Computed values

When Cu2AuF8 [P-1, no. 2] is calculated with r2SCAN+rVV10, the nearest neighbours (Cu–F) is 1.87 Å and the nearest neighbours (Au–F) is 1.95 Å.
We ran r²SCAN on Ca3PdAg8 [R3m, no. 160] and found that its nearest neighbours (Ag–Ag) is 2.77 Å, its nearest neighbours (Ca–Ag) is 3.08 Å and its nearest neighbours (Pd–Ag) is 3.10 Å.
We ran r²SCAN on Hf4Fe3Zn [P4/mmm] and found that its nearest neighbours (Hf–Fe) is 2.69 Å and its nearest neighbours (Hf–Zn) is 2.85 Å.
We ran r²SCAN on Ca2ZnN2 [C2/m, no. 12] and found that its nearest neighbours (Zn–N) is 1.92 Å and its nearest neighbours (Ca–N) is 2.33 Å.
We ran r²SCAN on ZrFeRhIn [F-43m, no. 216] and found that its nearest neighbours (Fe–In) is 2.79 Å, its nearest neighbours (Zr–Fe) is 2.79 Å and its nearest neighbours (Zr–Rh) is 2.79 Å.
We ran r2SCAN+rVV10 on C15H11Br2CuN2O [P-1, no. 2] and found that its nearest neighbours (H–C) is 1.08 Å, its nearest neighbours (C–O) is 1.23 Å, its nearest neighbours (N–C) is 1.30 Å, its nearest neighbours (C–C) is 1.38 Å, its nearest neighbours (C–Br) is 1.90 Å and its nearest neighbours (N–Cu) is 1.92 Å.
When SmPdHg [P-62m, no. 189] is calculated with r²SCAN, the nearest neighbours (Pd–Hg) is 2.82 Å and the nearest neighbours (Sm–Pd) is 3.05 Å.
We ran r²SCAN on Ti3Co2Cu [P4/mmm, no. 123] and found that its nearest neighbours (Ti–Co) is 2.59 Å and its nearest neighbours (Ti–Cu) is 2.64 Å.
When LaCo2Zn [R3m, no. 160] is calculated with r²SCAN, the nearest neighbours (Co–Co) is 2.36 Å, the nearest neighbours (Co–Zn) is 2.48 Å and the nearest neighbours (La–Zn) is 3.05 Å.
When SrCaAg6 [Pmm2] is calculated with r²SCAN, the nearest neighbours (Ag–Ag) is 2.77 Å, the nearest neighbours (Ca–Ag) is 3.22 Å and the nearest neighbours (Sr–Ag) is 3.28 Å.
When YRu [Pm-3m, no. 221] is calculated with r²SCAN, the nearest neighbours (Y–Ru) is 2.94 Å.
We ran r2SCAN+rVV10 on C4H3NO4S4 [P2_1/c, no. 14] and found that its nearest neighbours (H–O) is 1.01 Å, its nearest neighbours (C–H) is 1.08 Å, its nearest neighbours (C–C) is 1.38 Å, its nearest neighbours (O–S) is 1.45 Å, its nearest neighbours (N–S) is 1.60 Å and its nearest neighbours (C–S) is 1.69 Å.
We ran r²SCAN on Ca2Pt2GaGe3 [Cm, no. 8] and found that its nearest neighbours (Pt–Ge) is 2.60 Å, its nearest neighbours (Pt–Ga) is 2.62 Å and its nearest neighbours (Ca–Pt) is 2.94 Å.
We ran r2SCAN+rVV10 on Ba3BiN2 [Cmcm, no. 63] and found that its nearest neighbours (N–N) is 1.32 Å, its nearest neighbours (Ba–N) is 2.60 Å and its nearest neighbours (Ba–Bi) is 3.91 Å.
We ran r2SCAN+rVV10 on alpha-Hf(HPO4)2·H2O and found that its nearest neighbours (H–O) is 0.97 Å, its nearest neighbours (P–O) is 1.52 Å and its nearest neighbours (Hf–O) is 2.04 Å.
When U3F12·H2O [Cm, no. 8] is calculated with r2SCAN+U, the nearest neighbours (O–H) is 0.97 Å, the nearest neighbours (H–F) is 1.84 Å and the nearest neighbours (U–F) is 2.22 Å.
When Tl3PmSb2S6 [C2/m] is calculated with r2SCAN+rVV10, the nearest neighbours (Sb–S) is 2.75 Å, the nearest neighbours (Pm–S) is 2.81 Å and the nearest neighbours (Tl–S) is 3.17 Å.
We ran r²SCAN on CuAgAuZn3 [P21/m] and found that its nearest neighbours (Cu–Zn) is 2.53 Å, its nearest neighbours (Zn–Zn) is 2.61 Å, its nearest neighbours (Au–Zn) is 2.69 Å and its nearest neighbours (Ag–Zn) is 2.70 Å.
We ran r²SCAN on SmNiC2 [Amm2, no. 38] and found that its nearest neighbours (C–C) is 1.36 Å, its nearest neighbours (Ni–C) is 1.95 Å and its nearest neighbours (Sm–C) is 2.70 Å.
When NbCo4Rh [F-43m, no. 216] is calculated with r²SCAN, the nearest neighbours (Co–Co) is 2.36 Å, the nearest neighbours (Co–Rh) is 2.77 Å and the nearest neighbours (Nb–Co) is 2.77 Å.
When MnTaO4 [P2/c, no. 13] is calculated with r2SCAN+U, the nearest neighbours (Mn–O) is 1.89 Å and the nearest neighbours (Ta–O) is 1.93 Å.
We ran r²SCAN on TiFe2Pd8 [C2/m] and found that its nearest neighbours (Fe–Pd) is 2.61 Å and its nearest neighbours (Ti–Pd) is 2.67 Å.
When NaMnBr4 [C2/c, no. 15] is calculated with r2SCAN+U+rVV10, the nearest neighbours (Mn–Br) is 2.47 Å and the nearest neighbours (Na–Br) is 2.87 Å.
When K2TbTmTe4 [P2/m, no. 10] is calculated with r2SCAN+rVV10, the nearest neighbours (Tm–Te) is 3.06 Å, the nearest neighbours (Tb–Te) is 3.09 Å and the nearest neighbours (K–Te) is 3.46 Å.